Computed values

We ran PBEsol on orthorhombic Mn3Al5 [Cmmm] (+1.5% biaxial (001) strain at constant perpendicular cell length) and found that its nearest-neighbor distance averaged over all atoms is 2.613 Å, its distance from manganese to the closest atom in its first coordination shell is 2.564 Å and its maximum distance from Mn to its first-shell neighbors is 2.768 Å.